Calculated properties

β-Si3N4(0001) with 6.0 Si-H/nm² and 6.0 NH/nm², reaction aniline → NHPh* + H* (by N-H scission, opening one of the surface's Si-N bonds), 1.50 nm² surface unit cell, gas-phase pressure of 10 Pa
functional: transition-state theory on HSE06-D3(BJ)//r2SCAN+rVV10
remark: r2SCAN+rVV10 missed its lab check on sticking probabilities; with estimated vibrations
log10 of the forward rate constant from the adsorbed state (s⁻¹) at 250 °C: -7.1

bare (0001) face of ruthenium, reaction [C6H5N]H* + Hf(NMe2)4 → [C6H5N]Hf(NMe2)3* + HNMe2 (Hf(NMe2)4 = tetrakis(dimethylamido)hafnium) at a full inhibitor layer of aniline (bound by aniline → C6H6N* + ½ H2; 1.9 per nm²), 1.57 nm² surface unit cell, gas-phase pressure of 10 Pa
functional: transition-state theory on optB88-vdW//r2SCAN+rVV10
remark: not checked against measurements; with estimated vibrations
log10 of the forward rate constant from the adsorbed state (s⁻¹) at 250 °C: 6.8

a-SiO2 (F coverage: 4.1 nm⁻²), reaction MoCl5 → MoCl4* + Cl* (opening one of the surface's Si-O bonds), 1.45 nm² surface unit cell, gas-phase pressure of 10 Pa
functional: transition-state theory on rev-vdW-DF2//r2SCAN+rVV10
remark: this method missed its lab check on sticking probabilities; one patch of a glass that a learned potential made; the slab has a lower form; with estimated vibrations
log10 of the forward rate constant from the adsorbed state (s⁻¹) at 250 °C: 0.3

amorphous Al2O3 with 7.2 OH per nm², reaction O-H* + Mo(MeCp)(CO)2(NO) → O-Mo(CO)2(NO)* + MeCpH (Mo(MeCp)(CO)2(NO) = dicarbonyl(methylcyclopentadienyl)(nitrosyl)molybdenum) at a full inhibitor layer of acetic acid (bound by AcOH + OH* → C2H3O2* + H2O; 5.4 per nm²), 1.11 nm² cell, gas at 10 Pa
functional: transition-state theory on HSE06-D3(BJ)//r2SCAN+rVV10
remark: not checked against measurements; one patch of a glass that a learned potential made; the reference layer relaxed to a lower form; the slab has a lower form; with estimated vibrations
log10 of the forward rate constant from the adsorbed state (s⁻¹) at 250 °C: -18.8

bare Mo(110), reaction Mo(NMe2)4 → Mo(NMe2)3* + NMe2* (Mo(NMe2)4 = tetrakis(dimethylamido)molybdenum) at a full inhibitor layer of acetylacetone (enol) (bound by Hacac → C5H7O2* + ½ H2; 3.3 per nm²), less one molecule per cell,, 1.54 nm² cell, gas at 10 Pa
functional: transition-state theory on rev-vdW-DF2//r2SCAN+rVV10
remark: not checked against measurements; a structure isn't fully relaxed; from a constrained structure, not a true saddle; with estimated vibrations
log10 of the forward rate constant from the adsorbed state (s⁻¹) at 250 °C: -7.8

bare (110) face of tungsten, reaction [C2H5O]* + Hf(OtBu)4 → OtBu* + [C2H5O]Hf(OtBu)3 (Hf(OtBu)4 = tetrakis(tert-butoxo)hafnium) at a full inhibitor layer of ethanol (bound by EtOH → C2H5O* + ½ H2; 6.7 per nm²), less one molecule per cell,, 1.48 nm² surface unit cell, gas-phase pressure of 10 Pa
functional: transition-state theory on optB88-vdW//r2SCAN+rVV10
remark: not checked against measurements; from a constrained structure, not a true saddle; the reference layer relaxed to a lower form; with estimated vibrations
log10 of the forward rate constant from the adsorbed state (s⁻¹) at 250 °C: -34.7

bare Cu(111), reaction [C6H6N]* + SiH2I2 → I* + [C6H6N]SiH2I at a full inhibitor layer of aniline (bound by aniline → C6H6N* + ½ H2; 5.4 per nm²), 1.48 nm² cell, gas at 10 Pa
functional: transition-state theory on rev-vdW-DF2//r2SCAN+rVV10
remark: not checked against measurements; a lower path may exist; from a constrained structure, not a true saddle; with estimated vibrations
log10 of the forward rate constant from the adsorbed state (s⁻¹) at 400 °C: -21.4

OH-covered Cu2O(100) (5.6 bridging OH per nm²), a model for native Cu oxide, reaction Hf(NMe2)4 → Hf(NMe2)3* + NMe2* (Hf(NMe2)4 = tetrakis(dimethylamido)hafnium) at a full inhibitor layer of butylphosphonic acid (bound by BuPO3H2 + OH* → PC4H10O3* + H2O; 5.6 per nm²), less one molecule per cell,, 1.43 nm² surface unit cell, gas-phase pressure of 10 Pa
functional: transition-state theory on optB88-vdW//r2SCAN+rVV10
remark: not checked against measurements; from a constrained structure, not a true saddle; the reference layer relaxed to a lower form; with estimated vibrations
log10 of the forward rate constant from the adsorbed state (s⁻¹) at 250 °C: -69.6

amorphous HfO2 surface with an OH density of 6.7 nm⁻², reaction PhSH → SPh* + H* (by S-H scission; PhSH = benzenethiol), 1.19 nm² surface unit cell, gas-phase pressure of 10 Pa
functional: transition-state theory on rev-vdW-DF2//r2SCAN+rVV10
remark: this method missed its lab check on sticking probabilities; one patch of a glass that a learned potential made; with estimated vibrations
log10 of the forward rate constant from the adsorbed state (s⁻¹) at 250 °C: 12.2

hydroxylated monoclinic ZrO2(-111), with 4.5 bridging OH per nm², reaction O-H* + Zr(NMe2)4 → O-Zr(NMe2)3* + HNMe2 (Zr(NMe2)4 = tetrakis(dimethylamido)zirconium) at a full inhibitor layer of bis(dimethylamino)dimethylsilane (bound by SiMe2(NMe2)2 + H* → SiC4H12N* + C2H7N; 2.3 per nm²), 1.33 nm² cell, gas at 10 Pa
functional: transition-state theory on ωB97M-V//r2SCAN+rVV10
remark: not checked against measurements; from a constrained structure, not a true saddle; the reference layer relaxed to a lower form; with estimated vibrations
log10 of the forward rate constant from the adsorbed state (s⁻¹) at 250 °C: -42.7

silicon (100) surface, 2×1 dimer reconstruction, with one hydrogen atom on each dimer atom, reaction Si2H6 → SiH2(SiH3)* + H* (opening one of the surface's Si-Si bonds), 1.18 nm² surface unit cell, gas-phase pressure of 10 Pa
functional: transition-state theory on ωB97M-V//r2SCAN+rVV10
remark: r2SCAN+rVV10 missed its lab check on sticking probabilities; with estimated vibrations
log10 of the forward rate constant from the adsorbed state (s⁻¹) at 250 °C: -10.2

bare TiN(100), reaction [C5H7O2]* + Ru(dmbd)(CO)3 → [C5H7O2]Ru(dmbd)(CO)2* + CO (Ru(dmbd)(CO)3 = tricarbonyl(2,3-dimethylbutadiene)ruthenium) at a full inhibitor layer of acetylacetone (enol) (bound by Hacac → C5H7O2* + ½ H2; 3.4 per nm²), less one molecule per cell,, 1.78 nm² cell, gas at 10 Pa
functional: transition-state theory on optB88-vdW//r2SCAN+rVV10
remark: not checked against measurements; from a constrained structure, not a true saddle; its electronic state is in doubt; with estimated vibrations
log10 of the forward rate constant from the adsorbed state (s⁻¹) at 250 °C: -14.9